Simulation summary

ZrCo₂Sb₂ [No. 164]; DFT-r2SCAN; density ρ: 8.248 g cm⁻³; ⟨dNN⟩: 2.586 Å; unit-cell parameter a: 4.322 Å; lattice constant c: 5.634 Å; mean Sb-site bond distance (CN = 4): 2.561 Å